- silver fluoride, two-dimensional crystal: AM05 work function 6.06 eV
- ZnIn2Te4, sheet: PBEsol (remark: doubtful) work function 5.77 eV
- TaZrHfS₆, two-dimensional crystal, biaxially strained in plane by -1.2%: r²SCAN (remark: doubtful) work function 5.30 eV
- WTiSeS3, sheet: PBEsol (remark: doubtful) work function 5.77 eV
- MoTaS₂Se₂, two-dimensional crystal: MVS (remark: doubtful) work function 6.11 eV
- SnZrTeS₃, two-dimensional crystal: HSE06 (remark: doubtful) work function 5.66 eV
- niobium disulfide, two-dimensional crystal, uniaxial strain of +1% in the sheet plane, transverse to the shortest primitive vector: PBEsol work function 5.34 eV
- PtTaSe₂Te₂, two-dimensional crystal: r²SCAN (remark: doubtful) work function 4.39 eV
- WNbTe₄, two-dimensional crystal: WC work function 5.04 eV
- vanadium(III) chloride, two-dimensional crystal, keeping the TiCl₃ lattice: r²SCAN work function 6.51 eV
- NbSnSe4, sheet: r2SCAN+SOC work function 5.51 eV
- TiSSe, two-dimensional crystal, uniaxial strain of +4% in the sheet plane, transverse to the shortest primitive vector, no Poisson relaxation: PBEsol work function 5.45 eV
- PtVSe₂Te₂, two-dimensional crystal, keeping the TaPtSe₂Te₂ lattice: optB86b-vdW (remark: doubtful) work function 4.56 eV
- MoNbS₄, two-dimensional crystal, biaxially strained in plane by +4%: LDA work function 6.39 eV
- Nb₂PdSe₆, two-dimensional crystal: r²SCAN work function 5.33 eV
- AgSbGa₂S₅, two-dimensional crystal, biaxially strained in plane by -1%: PBEsol (remark: doubtful) work function 3.97 eV
- tantalum disulfide, two-dimensional crystal: LDA work function 5.35 eV
- VOCl, sheet, +4.8% biaxial strain in its plane: LDA work function 5.59 eV
- SnSeTe, two-dimensional crystal: r2SCAN+rVV10 (remark: doubtful) work function 5.55 eV
- Nb₂S₃Te, two-dimensional crystal: r2SCAN+rVV10 (remark: doubtful) work function 5.96 eV
- SnZrSe₄, two-dimensional crystal, biaxially strained in plane by +0.5%: LDA (remark: doubtful) work function 6.20 eV
- SnZrSSe₃, two-dimensional crystal, uniaxial strain of +2% in the sheet plane, transverse to the shortest primitive vector, no Poisson relaxation: PBEsol (remark: doubtful) work function 5.88 eV
- ZrHfS₂Te₂, two-dimensional crystal: PBEsol work function 5.08 eV
- molybdenum ditelluride, two-dimensional crystal, biaxially strained in plane by +1.6%: r²SCAN work function 4.81 eV